Simulation summary

crystal	case	functional	remark	segregation energy from the ninth atomic layer to the sixth atomic layer (negative if favourable) [eV]	segregation energy from the ninth atomic layer to the top atomic layer, with that site's H gone to the gas as ½ H2 (negative if favourable) [eV]
Si(001)-(2×1)-H surface with the in-plane lattice strained +1.5% from its unstrained value	neutral P atom on Si's site, surface cell area 2.44 nm²	rev-vdW-DF2//r²SCAN+rVV10	r2SCAN+rVV10 missed its lab check	-0.02	-0.65